Simulation summary

gas-phase ion-pair process e⁻ + Hf(NCO)2 → Hf(NCO)⁺ + NCO⁻ + e⁻ | ωB97M-V//ωB97X-D3(BJ) (remark: not checked against measurements; spin-contaminated) | Eth (thermochemical, 0 K): 8.55 eV
gas-phase reaction e + ReO2Cl2 → ReO2Cl + Cl⁺ + 2e | B2GP-PLYP-D3(BJ)//ωB97X-D3(BJ) (remark: not checked against measurements) | Eth (thermochemical, 0 K): 16.11 eV
gas-phase dissociative ionization e⁻ + B(OEt)2 → B(OEt) + OEt⁺ (rearranged) + 2 e⁻ | B2GP-PLYP-D3(BJ)//ωB97X-D3(BJ) (remark: not checked against measurements) | Eth (thermochemical, 0 K): 9.93 eV
the gas-phase dissociative electron attachment e⁻ + ZrMeF2 → ZrMeF + F⁻ | ωB97M-V//ωB97X-D3(BJ) (remark: not checked against measurements; a ground state's spin is unsure) | Eth (thermochemical, 0 K): 3.64 eV
gas-phase reaction e + IrOI2 → IrI2 + O⁺ + 2e | PBE0-D3(BJ)//ωB97X-D3(BJ) (remark: not checked against measurements) | Eth (thermochemical, 0 K): 18.17 eV
gas-phase dissociative ionization e⁻ + Ni(dmamp) → Ni⁺ + dmamp + 2 e⁻, dmamp: 1-dimethylamino-2-methyl-2-propoxo | ωB97M-V//ωB97X-D3(BJ) (remark: not checked against measurements; the double hybrid and the other functionals disagree) | Eth (thermochemical, 0 K): 11.25 eV
the gas-phase dissociative ionization e⁻ + SiMe3(CH2tBu) → SiMe3 + CH2tBu⁺ (rearranged) + 2 e⁻ | ωB97M-V//ωB97X-D3(BJ) (remark: not checked against measurements) | Eth (thermochemical, 0 K): 10.23 eV
gas-phase dissociative ionization e⁻ + TaMe4 → TaMe3⁺ + CH3 + 2 e⁻ | B2GP-PLYP-D3(BJ)//ωB97X-D3(BJ) (remark: not checked against measurements; a structure keeps a stray imaginary mode) | Eth (thermochemical, 0 K): 9.16 eV